Simulation summary

| crystal | symmetry | case | functional | result |
|---|---|---|---|---|
| Ag3 Au4 Pd1 | I4/mmm | under biaxial strain of +2.4% in the (001) plane | v2-sregTM | density of states within about 0.2 eV of the Fermi level 0.287 states/eV per atom |
| Al5 As5 Ga1 Se1 | P1 | - | DFT-LDA | density of states within about 0.4 eV of the Fermi level 0.341 states/eV per atom |
| Mo1 Si3 Ta4 | I4/mcm | - | GGA-PBEsol | density of states within about 0.4 eV of the Fermi level 0.549 states/eV per atom |
| C1 Ge1 | P3m1 | - | HSE | volume 12 Å³/atom |